[r2SCAN+rVV10] Cs2PbC14Bi6 (#175): magnetic moment per atom = 0.00 μ_B/atom
[hybrid DFT (HSE06)] TiCu3LiS4 (#215): magnetic moment per atom = 0.00 μ_B/atom
[DFT (r2SCAN)] Pt4Co5 (#63): magnetic moment per atom = 1.28 μ_B/atom
[r2SCAN+rVV10] HgTe (#136): magnetic moment per atom = 0.00 μ_B/atom
[DFT (r2SCAN)] Pt3AgSn4 (Cmce): magnetic moment per atom = 0.00 μ_B/atom
[DFT (r2SCAN)] hexagonal LaKF4 (#174): magnetic moment per atom = 0.00 μ_B/atom
[optB86b-vdW] SnBaTeSe (#129): magnetic moment per atom = 0.00 μ_B/atom
[DFT (r2SCAN)] TaW2B3 (Cmcm): magnetic moment per atom = 0.00 μ_B/atom
[r2SCAN+rVV10] GeTa4S8 (#194): magnetic moment per atom = 0.00 μ_B/atom
[r2SCAN+U] Pb2Mn3O8 (C2/m): magnetic moment per atom = 0.69 μ_B/atom
[r2SCAN+rVV10] Y2Se3 (#12): magnetic moment per atom = 0.00 μ_B/atom
[DFT (r2SCAN)] FeTeS (#31): magnetic moment per atom = 0.00 μ_B/atom
[r2SCAN+U] Ti3SnO8 (Pmma): magnetic moment per atom = 0.00 μ_B/atom
[r2SCAN+rVV10] La5Au2Bi (I4/mcm): magnetic moment per atom = 0.15 μ_B/atom
[DFT (r2SCAN)] Ba2PbTiO6 (Fm-3m): magnetic moment per atom = 0.00 μ_B/atom
[DFT (r2SCAN)] Ge11Si5O32 (#81): magnetic moment per atom = 0.00 μ_B/atom
[DFT (PBEsol)] Sr6NaO6F (#148): magnetic moment per atom = 0.00 μ_B/atom
[hybrid DFT (HSE06)] Ag4Zn4Sn3O12 (P3m1): magnetic moment per atom = 0.00 μ_B/atom
[DFT (r2SCAN)] MnP-type NiSi: magnetic moment per atom = 0.00 μ_B/atom
[r2SCAN+U] V4CrNaO12 (#15) (remark: the magnetic order is undecided): magnetic moment per atom = 0.17 μ_B/atom
[DFT (r2SCAN)] Hf3C (#166): magnetic moment per atom = 0.00 μ_B/atom
[DFT (r2SCAN)] IrCuGa2 (P4/mmm): magnetic moment per atom = 0.00 μ_B/atom
[hybrid DFT (HSE06)] Lu3GeV7WO24 (#1) (remark: the magnetic order is undecided): magnetic moment per atom = 0.17 μ_B/atom
[r2SCAN+rVV10] Ga3SbCl6 (#4): magnetic moment per atom = 0.00 μ_B/atom